DFT-PBEsol run on rhombohedral Sr2F3Cl [R3m, No. 160] finished: lowest zone-centre optic mode frequency (negative when imaginary) = 67.23 cm-1, average electronic part of the relative permittivity = 2.446, directionally averaged long-wavelength refractive index = 1.564, birefringence (n_e − n_o) = -0.006
PET-OMat-S (machine-learned potential) run on CdZnO2 [R3m], +3% uniaxial strain along [0001], other dimensions held finished: lowest zone-centre optic mode frequency (negative when imaginary) = 70.46 cm-1
DFT-PBEsol run on orthorhombic SiGeO4 [Cmmm, No. 65] finished: lowest zone-centre optic mode frequency (negative when imaginary) = 181.5 cm-1, average electronic part of the relative permittivity = 3.886, directionally averaged long-wavelength refractive index = 1.971
PET-OMat-S (machine-learned potential) run on cubic YMg4In [F-43m, No. 216] finished: lowest zone-centre optic mode frequency (negative when imaginary) = 55.96 cm-1
DFT-r2SCAN run on trigonal TaBSi2 [P3m1, No. 156], in the TaBGe2 lattice finished: lowest zone-centre optic mode frequency (negative when imaginary) = 177.0 cm-1
SevenNet-0+D3(BJ) (machine-learned potential) run on ScGaAlN3 [Cc] finished: lowest zone-centre optic mode frequency (negative when imaginary) = 158.7 cm-1
MACE-MPA-0+D3(BJ) (machine-learned potential) run on Y2PbTiO6 [R32] finished: lowest zone-centre optic mode frequency (negative when imaginary) = -306.2 cm-1
MACE-MPA-0+D3(BJ) (machine-learned potential) run on monoclinic Sn2PbSiO8 [C2, No. 5] finished: lowest zone-centre optic mode frequency (negative when imaginary) = 52.29 cm-1